## non-crystalline SiC hydrogenated to 42 at.% H (cell formula Si₄₀C₄₄H₆₀), reaction Si-C + HCl → Si-Cl + H-C of one molecule with one Si-C bond, at a representative 1.88 Å Si–C bond, with the attacked Si coordinated by 4 C, and the leaving C by 2 H and 2 Si at 107°, 108° and 111° to that bond
rev-vdW-DF2 on r²SCAN+rVV10 geometries results
remark: the same calculation in r2SCAN+rVV10 missed its lab check on reaction energies; the glass is a bond-switching model
energy of the product minus that of the free molecule plus the empty glass: 1.08 eV

## bare θ-TaN(0001), ending in Ta, surface Ta atom (bonded to 3 N, and to C of the adsorbate; level with the adsorbate-free surface's top heavy atom) beside reacted HCOOH (split into CH2O (on Ta) and O (on Ta)), adsorbed at an areal density of 1.12/nm²
r²SCAN ΔSCF on r²SCAN+rVV10 geometries results
remark: its lab check passed, but had no case like this; the surface is metastable, as it has a lower form; its calibration, in a metal, may not carry over; other products may be lower
binding energy of the Ta 4f7/2 photoemission line (zero at the Fermi level, calibrated using one measured line): 22.46 eV

## hydroxylated m-ZrO₂(-111) surface bearing 2.3 terminal and 2.3 bridging OH plus 2.3 H₂O per nm², reaction O-H* + Zr(NMe2)4 → O-Zr(NMe2)3* + HNMe2 (first ligand exchange), slab model with a 1.33 nm² lateral cell
r²SCAN+rVV10 results
remark: not checked against measurements; includes a rearrangement after desorption; other bonds change too
desorption energy of the gaseous product: -0.13 eV

## rhombohedral barium titanium oxide, vanadium substitutional on Ti
HSE06 results
remark: less sure for a partly filled d or f shell; the host's gap is unsure; this method missed its lab check
(0/+) defect level above the top of the valence band: 2.27 eV
(0/+) defect level below the bottom of the conduction band: 1.89 eV
(-/0) defect level above the top of the valence band: 2.68 eV
(-/0) defect level below the bottom of the conduction band: 1.48 eV

## the aqueous cleavage of the Si-O bond of Si(OSiH3)(OH)2-OH (a cluster model of SiO2) by HO2⁻ (keeping its O-O bond), 3 further explicit waters, etchant at 1 mol/L, associative path
ωB97M-V/C-PCM//B3LYP-D4 results
remark: this method missed its lab check
complexation free energy at 25 °C (reactant complex minus separated reactants): -20.3 kJ mol⁻¹
free energy of the Si–O bond-forming transition state TS1 relative to the isolated reactants at 25 °C: 13.1 kJ mol⁻¹
ΔG(separated reactants → intermediate adduct) at 25 °C: -5.4 kJ mol⁻¹
ΔG(TS2, Si–O cleavage + H transfer) vs. separated reactants at 25 °C: 51.5 kJ mol⁻¹
relative free energy of the product complex (PC) at 25 °C, with the sum of the isolated reactants set to zero: -1.3 kJ mol⁻¹

## NiAl (nickel monoaluminide) in Pm-3m, chlorine atoms randomly occupying nickel lattice sites, 6.1 defects per 100 lattice sites, i.e. 12% of the Ni sublattice
PBEsol results
remark: many defects may have changed form on relaxing
g(EF), electronic density of states per atom at the Fermi level: 0.34 states/(eV atom)

## amorphous In-Ga-Zn oxide (In:Ga:Zn = 3:2:1), Zn atom (bonded to 4 O; 2.57 Å from the defect) at an O vacancy (charge +2; the missing O was bonded to 1 In, 1 Ga and 1 Zn; nearest metals Ga at 2.2 Å, In at 2.5 Å, Zn at 2.6 Å, In at 3.1 Å and Ga at 3.5 Å)
r2SCAN results
remark: not checked against measurements; a learned potential made the glass; without the cell's charged background, about 0.2 eV higher per unit of positive charge; with the core hole its sign may differ
initial-state contribution to the Zn 1s binding energy shift from the average over Zn atoms in the defect-free film: 0.60 eV
Zn 1s binding energy shift in the initial-state approximation, relative to the same atom without the defect: 0.44 eV

## breaking of the Si-N bond of the SiN_x model cluster Si(NHSiH₃)F₂-NHSiH₃ by the H₃PO₄/H₃O⁺ pair in water, 1 M pre-complexed etchant, +3 explicit H2O, associative route
PBE0-D3(BJ)/SMD//B3LYP-D4 results
remark: this method missed its lab check; the vibrations don't confirm a saddle
ΔG of TS2 vs. separated reactants (Si–N cleavage, 25 °C): 14.9 kJ mol⁻¹

## zinc-blende GaAs in F-43m, Zn on Ga's site next to a vacancy of Ga, net spin 2 μB at charge 0 and 1 μB at charge -1
r2SCAN results
remark: the same atoms are lower as another defect; it has rearranged away from the named sites; the spin is unsure; one vibration describes it poorly; such barriers missed their lab check, and real ones can be far lower
classical barrier to electron trapping by the defect in charge state 0, from configuration-coordinate curves: 0.11 eV

## (-111)-oriented monoclinic HfO₂ after surface hydroxylation (2.3 × 10¹⁴ terminal and 2.3 × 10¹⁴ bridging OH groups/cm²), Sn atom (in C4H12N2Sn; bonded to 2 N, and to 2 O of the surface) of the adsorbed product of the step O-H* + O-Sn(NMe2)3* → (O)2Sn(NMe2)2* + HNMe2 (earlier: Sn(NMe2)4 binds at O-H and loses NMe2 as HNMe2), adsorbed at an areal density of 0.76/nm²
HSE06 ΔSCF on r²SCAN+rVV10 geometries results
remark: its lab check passed, but had no case like this; its calibration, in a metal, may not carry over; the product may have lower forms
Sn 3d5/2 binding energy (referenced to the vacuum level of the adsorbate-free surface, calibrated to one measured line): 492.01 eV

## Si (elemental silicon), Se–Zn defect pair (SeSi–ZnSi), charge +1, spin 1/2, about Cs symmetry, nucleus: Si with 4 Si at 2.35 to 2.36 Å, 3.8 Å from the atom with the most spin, mean of 2 alike, the higher in isotropic coupling's size of 2 such
HSE06 results
remark: probably depends on the cell's size; the isotropic part lacks core polarization
²⁹Si principal hyperfine coupling constant (smallest in magnitude): -2.55 MHz
²⁹Si hyperfine parameter A2 (principal values ordered by magnitude): -2.66 MHz
²⁹Si A-tensor eigenvalue of greatest magnitude: -11.7 MHz

## solid Co(C13H24N2)(CH2SiMe3)2 (C13H24N2 has SMILES Cc1c(C)[n+](C(C)(C)C)[c-]n1C(C)(C)C, CH2SiMe3 has SMILES C[Si](C)(C)[CH2-]), molecular solid crystallizing in P21/c, primitive cell containing 4 formula units
r²SCAN-D4//rev-vdW-DF2 results
remark: the same calculation in rev-vdW-DF2 missed its lab check on differences between like compounds
sublimation energy excluding zero-point and thermal contributions: 142.9 kJ mol⁻¹
enthalpy of sublimation at 298 K, estimated as the static sublimation energy minus 2RT: 138.0 kJ mol⁻¹
D4 London dispersion contribution to the sublimation energy (no vibrations): 96.5 kJ mol⁻¹

## O on As's site near the interface of Al2O3 on As-terminated In0.5Ga0.5As(001), 9.4 Å into the In0.5Ga0.5As from interface 2, the lower As-terminated (001) face of In0.5Ga0.5As against Al2O3, at a site bonded to 2 Ga + 2 In
HSE06 results
remark: one site in one model; one charge is only metastable; this method missed its lab check; includes rebonding
configuration-coordinate difference ΔQ between the 0 and -1 charge states: 12.6 amu^½ Å

## polar Pca2₁ ZrO₂ with cation-site La and anion-site H fractions of 3.12% and 1.56% respectively, cell and ions relaxed to zero stress, single Zr₃₁LaO₆₃H SQS cell, single-domain state, 1 along the long axis, 3 along P measured from the fluorite phase
LDA results
remark: not checked against measurements
elastic stiffness constant C11: 387 GPa
elastic stiffness constant C22: 383 GPa
elastic stiffness constant C33: 363 GPa
elastic stiffness constant C23: 132 GPa
elastic stiffness constant C13: 125 GPa
elastic stiffness constant C12: 162 GPa

## TiN (titanium mononitride) in Fm-3m, (243) surface plane, stepped surface vicinal to N-ended (111), unreconstructed, first excited edge termination in PBEsol at mid-range μ, 2-fold coordinated N as least-coordinated atom, stoichiometric edge
RPBE on rescaled PBEsol geometries results
remark: not checked against measurements
vacuum work function: 6.25 eV
lab value: TiN (Fm-3m): work function 4.7 eV

## α-cristobalite SiO2(101) with 4.9 single silanols per nm², reaction O-GaEt(OH)* + H2O → O-Ga(OH)2* + C2H6 (co-reactant's ligand exchange; following O-H* + GaEt3 → O-GaEt2* + C2H6 and then O-GaEt2* + H2O → O-GaEt(OH)* + C2H6; the grafted Ga is bonded to one O and one OH of the surface), 1.63 nm² cell
HSE06-D3(BJ)//r²SCAN+rVV10 results
remark: r2SCAN+rVV10 missed its lab check on barriers; a higher saddle may lie on the way
transition-state energy above the adsorbed reactants: 1.97 eV
E(TS) − E(separated reactants): 0.97 eV
reverse barrier from an intermediate: 1.85 eV